Computed values

At the PBEsol level, rhombohedral Cr3Hf2N7Ti2 (No. 160) (at 3 GPa) shows a magnetization M of 0.43 μB/atom.
According to LDA, trigonal C5Sn4Ti (No. 156) (remark: doubtful: it includes the strain energy of another functional's geometry) has a heat of formation of 0.63 eV per atom.
At the PET-OMat-S (machine-learned potential) level, K4Te3Se (Pm) shows an incompressibility of 13 GPa.
At the LDA level, cubic F3HLi4 (No. 221) shows a c44 of 59.08 GPa, a polycrystalline Poisson's ratio ν (Hill average) of 0.201, a polycrystalline longitudinal elastic wave velocity vl of 8.075 km/s, a polycrystalline transverse sound velocity of 4.941 km/s and a θD^el of 822.2 K.
At the r²SCAN level, Cs2SiH6 (Fm-3m) shows an average electron effective mass of 0.44 m_0.
At the HSE06 level, trigonal In2P4Pb3Zn2 (No. 164) (remark: doubtful: it includes the strain energy of another functional's geometry) shows a heat of formation of -0.08 eV per atom.
At the rev-vdW-DF2 level, C6H12AgN2O8 (P-1) (at 8 GPa) shows a calculated bandgap energy of 0.00 eV.
According to HSE06, tetragonal Al2Ga5Sb7 (No. 119) (+2.4% uniaxial strain along [001], other dimensions held) has an average nearest-neighbor distance of 2.682 Å, a shortest center-to-vertex distance in the Sb coordination polyhedron of 2.679 Å and a d_max from Sb to its first coordination shell of 2.689 Å.
At the HSE06 level, PtFe4Ni3 (C2) (+4.5% uniaxial strain along [100]) shows an average DOS within approximately ±0.2 eV of the Fermi level of 0.303 states/eV per atom, a spin polarization around the Fermi energy of -31.66 % and a largest local spin magnetic moment μ_spin of 3.311 μ_B.
According to PBEsol, rhombohedral B2S4Sr (No. 148) (+3% biaxial strain in the (0001) plane, other dimensions held) (remark: doubtful) has an average electron effective mass of 1.31 m_0.
According to r²SCAN, Sc2GaAlN4 (P4mm) has a calculated direct band gap of 0.725 eV.
According to r²SCAN, tetragonal ClErLa2O4 (No. 123) (remark: not the ground state) has a largest local spin magnetic moment μ_spin of 2.880 μ_B.